Formula & Case & Method & Remark & s-projected atomic spin population (PAW sphere) [electrons] & p-projected spin density integrated over the atomic PAW sphere [electrons] & d contribution to the atomic spin moment inside the PAW sphere [electrons] \\
\hline
low-density non-crystalline InGaZnO$_4$ (mass density 5.24 g/cm³) & In atom (neighbours O at 2.09, 2.14, 2.15, 2.19, 2.25 and 2.36 Å; nearest metal Ga at 2.97 Å; 5.24 Å from the defect) at an O vacancy holding one H (charge 0; as H on metal; the missing O was bonded to 1 In and 2 Zn; nearest metals Zn at 1.6 Å, Zn at 2.0 Å, In at 2.1 Å, Zn at 3.8 Å and In at 4.0 Å) & r2SCAN & a learned potential made the glass; it may ionize in a larger cell; this form is never the stable one in HSE06 & 0.009 & 0.002 & 0.001 \\